DFT results

monoclinic zirconium(IV) oxide, nearest-neighbor Sc(Zr)–Y(Zr) pair, charge -1, spin 1/2, about C1 symmetry, nucleus: Zr with 7 O at 2.06 to 2.29 Å, 4.88 Å from the atom with the most spin by HSE06 (remark: this charge is never the stable one) => quadrupole interaction constant eQV_zz/h for zirconium-91 -23.2 MHz, asymmetry of the EFG tensor 0.30, Voronoi spin population of the atom 0.000 electrons
ordered Hf0.5Zr0.5O2 (space group #7), nearest-neighbor N(O)–Sc(Hf) pair, polar orthorhombic phase, Hf and Zr in alternate (001) planes, charge +3, spin 1/2, on the O site with 2 Hf and 1 Zr at a mean 2.11 Å, about C1 symmetry, nucleus: Zr with 7 O at 2.09 to 2.31 Å, 3.06 Å from the atom with the most spin by DD-PBE0 on HSE06 geometries => quadrupole interaction constant eQV_zz/h for zirconium-91 -42.9 MHz, Voronoi spin population of the atom 0.010 electrons